{"formula": "amorphous SiO₂/largely crystalline HfO₂ carrying 3.6×10¹⁴ cations/cm² of Sm oxide as a layer", "xc": "r²SCAN with HSE06's opening", "remark": "a learned potential made the glass; this method failed its lab check; 4f levels left out", "theoretical electronic band gap of the slab model [eV]": 4.980}
{"formula": "SiO₂(amorphous)/HfO₂(largely crystalline) with a layer of 50% Ce–50% Gd mixed oxide", "xc": "r²SCAN with HSE06's opening", "remark": "a learned potential made the glass; 4f levels left out", "theoretical electronic band gap of the slab model [eV]": 2.765}
{"formula": "amorphous SiO₂/largely crystalline HfO₂ carrying 3.6×10¹⁴ cations/cm² of Bi oxide as a layer", "xc": "r²SCAN with HSE06's opening", "remark": "a learned potential made the glass; this method failed its lab check", "theoretical electronic band gap of the slab model [eV]": 4.442}
{"formula": "SiO₂(amorphous)/HfO₂(largely crystalline) with a layer of 75% V–25% W mixed oxide", "xc": "r²SCAN with HSE06's opening", "remark": "a learned potential made the glass", "theoretical electronic band gap of the slab model [eV]": 2.960}
{"formula": "SiO₂(amorphous)/HfO₂(largely crystalline) with a layer of 50% Dy–50% Po mixed oxide", "xc": "r²SCAN with HSE06's opening", "remark": "a learned potential made the glass; 4f levels left out", "theoretical electronic band gap of the slab model [eV]": 3.846}
{"formula": "SiO₂(amorphous)/HfO₂(largely crystalline) with a layer of 75% Ba–25% Y mixed oxide", "xc": "r²SCAN with HSE06's opening", "remark": "a learned potential made the glass", "theoretical electronic band gap of the slab model [eV]": 4.646}
{"formula": "SiO₂(amorphous)/HfO₂(largely crystalline) with a layer of 75% Sr–25% Sc mixed oxide", "xc": "r²SCAN with HSE06's opening", "remark": "a learned potential made the glass", "theoretical electronic band gap of the slab model [eV]": 4.852}
{"formula": "SiO₂(amorphous)/HfO₂(largely crystalline) with a layer of 75% Sr–25% Ta mixed oxide", "xc": "r²SCAN with HSE06's opening", "remark": "a learned potential made the glass", "theoretical electronic band gap of the slab model [eV]": 4.779}
{"formula": "amorphous SiO₂/largely crystalline HfO₂ with a layer of Pa oxide", "xc": "r²SCAN with HSE06's opening", "remark": "a learned potential made the glass", "theoretical electronic band gap of the slab model [eV]": 4.044}
{"formula": "amorphous SiO2/largely crystalline HfO2 with an oxide layer of 50% Tb and 50% Tm", "xc": "r²SCAN with HSE06's opening", "remark": "a learned potential made the glass; 4f levels left out", "theoretical electronic band gap of the slab model [eV]": 4.960}
{"formula": "amorphous SiO2/largely crystalline HfO2 with an oxide layer of 50% Ge and 50% La", "xc": "r²SCAN with HSE06's opening", "remark": "a learned potential made the glass", "theoretical electronic band gap of the slab model [eV]": 4.886}
{"formula": "SiO₂(amorphous)/HfO₂(largely crystalline) with a layer of 75% Al–25% Eu mixed oxide", "xc": "r²SCAN with HSE06's opening", "remark": "a learned potential made the glass; 4f levels left out", "theoretical electronic band gap of the slab model [eV]": 4.876}